1. Ge(111) with one chemisorbed chlorine atom on every atop site, recoil ejection of Cl from the surface, Cl recoil perpendicular to and away from the surface, outermost site, 1 Cl–Ge surface bond, cell area 1.25 nm², 0 K: r2SCAN Cl–Ge bond length to the surface before the recoil 2.16 Å, q$_{Bader}$ of the kicked Cl (before the kick) -0.49 e